Computed values

AlMo3V4 (space group Fmmm, no. 69) | r2SCAN (remark: without LO-TO splitting) | top zone-centre optical mode 410 cm-1
Mg3Zn2Te5 (space group I-4m2) | HSE06 | lowest ω_opt(Γ) (< 0 if imaginary) 35.39 cm-1
CN4V2Zr3 (space group P3m1, no. 156) | PBEsol | heat of formation -1.06 eV/atom
TiCuAl (space group P4/nmm) | r2SCAN | density of states N(E) averaged over approximately E_F ± 0.2 eV 0.608 states/eV per atom | isotropically averaged Drude plasma energy 3.884 eV | intraband plasma energy for polarisation parallel to the basal plane 4.059 eV | orientation-averaged ρλ product 13.80 10⁻¹⁶ Ω m² | ρλ perpendicular to the c-axis 12.14 10⁻¹⁶ Ω m² | ρλ figure of merit for c-axis transport 18.97 10⁻¹⁶ Ω m²
Ga2Al2P3Sb (space group R3m) | MACE-MPA-0 (machine-learned potential) (remark: without LO-TO splitting) | top zone-centre optical mode 435 cm-1
In2NP (space group P3m1, no. 156), 1.5 GPa | r2SCAN | cell volume per atom 20.0 Å^3/atom
Bi4HgPb2Zn (space group I-4, no. 82) | HSE12s | cell volume per atom 38.0 Å^3/atom
Al3N7Sc4 (space group R3m, no. 160) | GW (G0W0 from r²SCAN) | calculated E_gap 1.34 eV